formula	case	functional	remark	result
amorphous indium-gallium oxide (3:1 In:Ga)	O atom (of those within 4 Å) whose 1s level changes most at an O vacancy holding two H (charge 0)	LAK on r2SCAN geometries	such values missed their lab check; a learned potential made the glass	mean magnitude of the ¹⁷O quadrupolar coupling constant C_Q over 4 sites 3.06 MHz; ¹⁷O NMR quadrupolar coupling magnitude abs(C_Q), lowest of 4 sites 2.04 MHz; highest absolute value of C_Q(¹⁷O) across 4 sites 5.46 MHz; site-to-site variation in the absolute ¹⁷O quadrupole coupling constant C_Q (1σ, 4 sites) 1.62 MHz
amorphous InGaZnO4 of low density (4.75 g/cm³)	O atom (of those within 4 Å) whose 1s level changes most at interstitial H (charge -1)	DFT (r2SCAN)	such values missed their lab check; a learned potential made the glass; some sites aren't minima in HSE06; some sites include a lasting rearrangement of the glass; most sites probably have a lower form	mean absolute nuclear quadrupole coupling constant C_Q of oxygen-17 across the 3 sites bonded to 2 indium and 2 gallium neighbours 2.82 MHz; size of the quadrupole coupling C_Q of ¹⁷O (mean over the 3 sites where it's bonded to 2 In, 1 Ga and 1 Zn) 3.10 MHz; mean absolute nuclear quadrupole coupling constant C_Q of oxygen-17 across the 4 sites bonded to 2 indium and 1 zinc neighbours 4.35 MHz; size of the quadrupole coupling C_Q of ¹⁷O (mean over the 7 sites where it's bonded to 1 In, 1 Ga and 1 Zn) 4.48 MHz
amorphous mixed oxide of indium, gallium and zinc in the atomic proportions 1:1:4	hydroxyl's O at interstitial H (charge +1)	DFT (r2SCAN)	such values missed their lab check; a learned potential made the glass; some sites include a lasting rearrangement of the glass	mean magnitude of the ¹⁷O quadrupolar coupling constant C_Q over 15 sites 5.01 MHz; ¹⁷O NMR quadrupolar coupling magnitude abs(C_Q), lowest of 15 sites 3.76 MHz; highest absolute value of C_Q(¹⁷O) across 15 sites 7.27 MHz; site-to-site variation in the absolute ¹⁷O quadrupole coupling constant C_Q (1σ, 15 sites) 0.89 MHz; mean absolute nuclear quadrupole coupling constant C_Q of oxygen-17 across the 3 sites bonded to 1 gallium and 2 zinc neighbours 5.02 MHz; mean absolute nuclear quadrupole coupling constant C_Q of oxygen-17 across the 4 sites bonded to 1 indium and 2 zinc neighbours 4.58 MHz
amorphous mixed oxide of indium, gallium and zinc in the atomic proportions 1:3:2	O atom (of those within 4 Å) whose 1s level changes most at an O vacancy (charge +2)	LAK on r2SCAN geometries	such values missed their lab check; a learned potential made the glass; some sites include a lasting rearrangement of the glass	mean absolute nuclear quadrupole coupling constant C_Q of oxygen-17 across the 3 sites bonded to 1 indium and 2 gallium neighbours 4.95 MHz; size of the quadrupole coupling C_Q of ¹⁷O (mean over the 3 sites where it's bonded to 1 In, 2 Ga and 1 Zn) 2.21 MHz